{"compound": "Ta3Rh", "space_group": "Pm-3n", "method": "r2SCAN meta-GGA", "real permittivity ε′ at 633 nm": 0.05, "imaginary relative permittivity (2nk) at 633 nm": 41}
{"compound": "In2SnBi", "space_group": "P4mm", "method": "r2SCAN+rVV10", "small-sphere absorption in water over the 400–700 nm range [μm²/μm³]": 4.9, "small-sphere absorption in water over the 700–1350 nm range [μm²/μm³]": 1.2}